Simulation summary

DFT (r2SCAN) run on Gd3Y5O12 [P1], point defect v_Y^{0}, Y-rich conditions finished: E_form = 13.68 eV